Simulation summary

DFT (r2SCAN) run on CaIr₆Ge₃Si in P6̄m2, hexagonal finished: stiffness coefficient c11 = 370 GPa, stiffness coefficient c12 = 163 GPa, stiffness coefficient c13 = 164 GPa, stiffness coefficient c33 = 335 GPa, stiffness coefficient c44 = 108 GPa